Task: estimate the r²SCAN result for BaSr5Ga4 in C2/m.
Answer: nearest neighbours (Sr–Ga) 3.22 Å and nearest neighbours (Ba–Ga) 3.40 Å

Q: What does r²SCAN give for Ce2Ni4GeSi3 in P-4m2?
A: The nearest neighbours (Ni–Si) is 2.34 Å, the nearest neighbours (Ni–Ge) is 2.35 Å and the nearest neighbours (Ce–Si) is 3.08 Å.

Task: estimate the r2SCAN+rVV10 result for Cs2IrBrCl5 in I4mm.
Answer: nearest neighbours (Ir–Cl) 2.34 Å, nearest neighbours (Ir–Br) 2.47 Å and nearest neighbours (Cs–Cl) 3.59 Å

Q: What does r2SCAN+U give for CeCrSbO6 in No. 163?
A: The nearest neighbours (Cr–O) is 1.99 Å, the nearest neighbours (Sb–O) is 1.99 Å and the nearest neighbours (Ce–O) is 2.29 Å.

Task: estimate the r²SCAN result for Li2PdF5 in Cmcm.
Answer: nearest neighbours (Li–F) 1.89 Å and nearest neighbours (Pd–F) 1.95 Å

Q: What does r2SCAN+U give for MnNb3(PO4)6 in No. 1?
A: The nearest neighbours (P–O) is 1.48 Å, the nearest neighbours (Mn–O) is 1.90 Å and the nearest neighbours (Nb–O) is 1.93 Å.

Task: estimate the r2SCAN+U result for Cs2Pu3RuO12 in P-1.
Answer: nearest neighbours (Pu–O) 1.89 Å, nearest neighbours (Ru–O) 1.91 Å and nearest neighbours (Cs–O) 3.29 Å

Task: estimate the r²SCAN result for Na2BaCuF8 in No. 2.
Answer: nearest neighbours (Cu–F) 1.87 Å, nearest neighbours (F–F) 1.97 Å, nearest neighbours (Na–F) 2.26 Å and nearest neighbours (Ba–F) 2.73 Å